First-principles data

Formula & Symmetry & Method & Volume [Å³/atom] \\
\hline
GeTiO4 & Cmmm & rigid-ion Morse (force field) & 9.9 \\